Calculated properties

We ran r²SCAN on HSE06 geometries on oxygen-site carbon adjacent to oxygen-site sulfur in m-hafnium oxide (charge +1, spin 1/2, on the O site with 3 Hf at a mean 2.08 Å and the O site with 3 Hf at a mean 2.08 Å, about C1 symmetry, nucleus: O with 3 Hf at 2.04 to 2.16 Å, 3.93 Å from the atom with the most spin) (remark: in a test radical the isotropic part was over 25% off the all-electron value) and found that its isotropic ¹⁷O hyperfine coupling a is -6.98 MHz and its axial ¹⁷O hyperfine coupling b (A∥ = a + 2b) is -3.56 MHz.

We ran r²SCAN ΔSCF on the nearest metal to an H on metal at interstitial H (charge -1) in amorphous In-Ga-O with In:Ga = 2:1 (remark: not checked against measurements; a learned potential made the glass; some sites aren't minima in HSE06; some sites include a lasting rearrangement of the glass; most sites probably have a lower form) and found that its scatter (1σ) of the core-level Ga 2p binding-energy shift (over 11 sites where that is Ga) is 0.22 eV.

When Y on Hf's site in HfSiO4 in I41/amd (net spin 1 μB at charge 0 and 0 μB at charge -1) is calculated with DD-r²SCAN (remark: such values missed their lab check), the emission width at 0 K (electron capture at charge 0) is 0.64 eV.

When RhCl3 adsorbed on Rh(100) is calculated with detailed balance with unit sticking on rev-vdW-DF2 (remark: this method missed its lab check on binding energies; a pose with a barely broken bond is lower; some starts fell apart, so it may be short-lived), the log10 of the desorption rate constant in s⁻¹ (200 °C) is -35.6, the log10 of the desorption rate constant in s⁻¹ (300 °C) is -26.1 and the log10 of the desorption rate constant in s⁻¹ (400 °C) is -19.6.

We ran HSE06 on B on Al's site next to B on Al's site in wurtzite AlN in P63mc (charge +1, spin 1/2, about C1 symmetry, nucleus: Al with 4 N at 1.87 to 1.94 Å, 1.94 Å from the atom with the most spin) and found that its quadrupole coupling eQVzz/h of ²⁷Al is 5.52 MHz, its field-gradient asymmetry η is 0.53, its net spin on the atom (in its Voronoi cell) is 0.000 electrons, its net s spin on the atom (in its PAW sphere) is -0.003 electrons, its net p spin on the atom (in its PAW sphere) is -0.005 electrons and its net d spin on the atom (in its PAW sphere) is 0.004 electrons.

We ran HSE06 on r²SCAN geometries on an In atom (bonded to 5 O; 2.63 Å from the defect) at an O vacancy (charge +2; the missing O was bonded to 3 In and 1 Ga; nearest metals Ga at 2.3 Å, In at 2.6 Å, In at 2.6 Å, In at 2.6 Å and Zn at 2.7 Å) in amorphous In-Ga-Zn-O (In:Ga:Zn = 4:1:1) (remark: such values missed their lab check, which had only other elements; a learned potential made the glass) and found that its quadrupole coupling C_Q of ¹¹⁵In is 280 MHz.

We ran HSE06 on an N vacancy with added Cl near the interface of Si3N4 on Si(001) (0.1 Å into the Si from interface 1) (remark: one site in one model; the defect moves or rebonds away from this site; includes a wider rearrangement of the stack; not checked against measurements) and found that its passivation reaction energy (negative if exothermic) exchanging atoms with Cl2 molecules (Fermi level at mid-gap of Si) is -2.43 eV and its passivation reaction energy (negative if exothermic) from HCl, releasing 1/2 H2 (Fermi level at mid-gap of Si) is -1.45 eV.

We ran r²SCAN+rVV10 on rescaled PBEsol geometries on an atomic H adsorbate on the (110)-oriented surface of NiAl (nickel monoaluminide) in Pm$\bar{3}$m, #221 (unreconstructed vicinal (5 4 $\bar{1}$) surface, steps along [1$\bar{1}$1], terrace width 10.5 Å, one H atom per 9.9 Å of step length) (remark: this method missed its lab check) and found that its binding energy to the step (from its best terrace site to its best step site, positive if it gathers at steps) is 0.09 eV, its change in the step energy per length (on moving the H from the terrace to the step) is -9 meV/Å, its log10 of the ratio of its best step site's occupancy to its best terrace site's (dilute Boltzmann estimate at 25 °C) is 1.5, its log10 of the ratio of its best step site's occupancy to its best terrace site's (dilute Boltzmann estimate at 200 °C) is 1.0 and its log10 of the ratio of its best step site's occupancy to its best terrace site's (dilute Boltzmann estimate at 400 °C) is 0.7.

When the transition state for the gas-phase protolysis reaction In(CH$_{3}$)I$_{2}$ + HI → InI$_{3}$ + CH$_{4}$ (singlet-state reaction) is calculated with ωB97X-D3(BJ), the H-C distance (forming bond) is 1.63 Å and the H-C Mayer bond order (forming bond) is 0.23.

When a Ga atom (bonded to 5 O; 3.84 Å from the defect) at interstitial H (charge -1; as H on metal; nearest metals Ga at 1.5 Å, Ga at 2.3 Å, Ga at 2.9 Å, Ga at 3.3 Å and In at 3.4 Å) in amorphous In-Ga-O with In:Ga = 1:5 is calculated with LAK on r²SCAN geometries (remark: such values missed their lab check; a learned potential made the glass; usually not the lowest form at this charge), the quadrupole coupling C_Q of ⁷¹Ga is 17.2 MHz.

When nickel-site beryllium in Ni$_{2}$Al$_{3}$ in P$\bar{3}$m1, #164 (Δμ$_{i}$ ≤ 0 and vacancy E$_{f}$ ≥ 0 as the only bounds on the rich limits, no limits from other compounds) is calculated with r2SCAN (remark: not checked against measurements), the solution energy (Ni-rich, Be from bulk Be) is 1.33 eV and the solution energy (Al-rich, Be from bulk Be) is -0.26 eV.

We ran r2SCAN on a Si dangling bond (backed by two O and one Si) with added F near the interface of SiO2 on Si(001) (model 2) (0.9 Å into the a-SiO$_{2}$ from interface 1) (remark: one site in one model; a nearby site is lower; a lower state of another sort isn't counted; the site was built around H, so may be tight; a lower structure may be missing; not checked against measurements) and found that its binding energy (positive if bound) relative to a free F atom (charge 0 before and after) is 6.56 eV.